First-principles data

PBE run on InGa3O6 (space group Cm), +3% biaxial strain in the (001) plane finished: mean electron mass = 0.19 m_e
PBEsol run on monoclinic strontium zirconium tin oxide Sr2ZrSnO6 (space group C2/m) (remark: doubtful: it includes the strain energy of another functional's geometry) finished: energy of formation = -2.89 eV/atom
PBE run on monoclinic iron cobalt palladium boride FeCoPd2B4 (space group Pm) (remark: doubtful: it includes the strain energy of another functional's geometry) finished: energy of formation = -0.17 eV/atom
PBEsol run on monoclinic silver chromium zirconium selenide AgCrZrSe4 (space group P2/m) finished: net moment = 0.43 μB/atom